r2SCAN0 gives MgYScHfO$_6$ (R3) an alloy formation enthalpy from the R3 parent compounds MgY$_2$HfO$_6$ and MgSc$_2$HfO$_6$ of 16.90 meV per atom.